DFT (PBEsol) predicts that the (101̄0) surface plane of Y₃PtIn₅ (P6̄2m) (12.8 Å thick film) has an average DOS within approximately ±0.2 eV of the Fermi level of 0.538 states/eV per atom.
SCAN+rVV10 predicts that Ti₂Rh₆B (Fm3̄m) has an average DOS within approximately ±0.2 eV of the Fermi level of 0.532 states/eV per atom.
HSE06 hybrid DFT predicts that the (0001) surface plane of RhCu₂ (P3̄m1) (12.5 Å thick film) has an average DOS within approximately ±0.2 eV of the Fermi level of 0.530 states/eV per atom.
HSE03 gives the (001) surface plane of ZrTaSi (I4/mmm) (21.9 Å thick film) an average DOS within approximately ±0.2 eV of the Fermi level of 0.477 states/eV per atom.
OFR2 predicts that the (100) surface plane of β′-TiCu₄ (8.7 Å thick film) has an average DOS within approximately ±0.2 eV of the Fermi level of 0.635 states/eV per atom.
r2SCAN meta-GGA predicts that the (110) surface of HfZrMoZn (P4mm) (9.5 Å film) has an average DOS within approximately ±0.2 eV of the Fermi level of 0.973 states/eV per atom.
HSE12s gives the (010) surface plane of PdTeSe (P2₁/m) (9.8 Å thick film) an average DOS within approximately ±0.2 eV of the Fermi level of 0.222 states/eV per atom.
HISS gives the (110) surface plane of Zr₃CAs (Cmcm) (10.0 Å thick film) an average DOS within approximately ±0.2 eV of the Fermi level of 0.472 states/eV per atom.
r²SCAN+D3(BJ) gives TaMoS3Se (Cm) an average DOS within approximately ±0.2 eV of the Fermi level of 0.478 states/eV per atom.
r2SCAN meta-GGA predicts that the (11-20) surface of Ba6NiAu (P-31c) (7.7 Å film) has an average DOS within approximately ±0.2 eV of the Fermi level of 0.969 states/eV per atom.
r2SCAN meta-GGA predicts that a (100) film of ZrMnPt₂ (≈8-Å-thick layer) has an average DOS within approximately ±0.2 eV of the Fermi level of 0.540 states/eV per atom, a degree of spin polarisation around E_F of -22.77 % and a maximum atom-resolved spin moment of 4.390 μB.
optB86b-vdW predicts that BaMgAuAg (R3m) has an average DOS within approximately ±0.2 eV of the Fermi level of 0.514 states/eV per atom and a Fermi-surface average of v_F of 5.970 10⁵ m/s.
HSEsol predicts that the (101) surface plane of Y₅PdIn₄ (P4/mmm) (10.3 Å thick film) has an average DOS within approximately ±0.2 eV of the Fermi level of 0.603 states/eV per atom.
rev-vdW-DF2 predicts that the (001) surface plane of dicobalt germanide (P4/nmm) (11.7 Å thick film) has an average DOS within approximately ±0.2 eV of the Fermi level of 1.136 states/eV per atom, a degree of spin polarisation around E_F of -63.52 % and a maximum atom-resolved spin moment of 1.230 μB.
DFT (PBEsol) predicts that the (110) surface of DyAl (Pm-3m) (10.1 Å film) (remark: doubtful) has an average DOS within approximately ±0.2 eV of the Fermi level of 3.966 states/eV per atom.
BEEF-vdW gives the (101) surface of Ti5AlSb2 (I4/mcm) (6.9 Å film) an average DOS within approximately ±0.2 eV of the Fermi level of 1.355 states/eV per atom.